| formula | case | theory | distance from the Re atom to its nearest neighbour, Se (charge +2) [Å] | displacement of the Re atom from the lattice site (charge +2) [Å] | distance from the Re atom to its nearest neighbour, Se (charge +1) [Å] | displacement of the Re atom from the lattice site (charge +1) [Å] | distance from the Re atom to its nearest neighbour, Se (charge 0) [Å] | displacement of the Re atom from the lattice site (charge 0) [Å] |
|---|---|---|---|---|---|---|---|---|
| zinc selenide | Re_Zn | HSE06 | 2.39 | 0.05 | 2.41 | 0.04 | 2.55 | 0.02 |